argutite (GeO₂), Va_Ge–As_Ge complex, charge -2, spin 1/2, about C1 symmetry, nucleus: As with 6 O at 1.71 to 1.93 Å, part of the defect, 4.41 Å from the atom with the most spin; DD-PBE0 on HSE06 geometries (remark: the isotropic part lacks core polarization); ⁷⁵As isotropic hfcc: -0.47 MHz; axial component T of the As-75 hyperfine tensor (A∥ = a_iso + 2T): 0.14 MHz